ordered Mg0.75Hg0.25Te [P-43m]; DFT-LDA; E_mix (ref. HgTe and MgTe, both F-43m) 8.407 meV per atom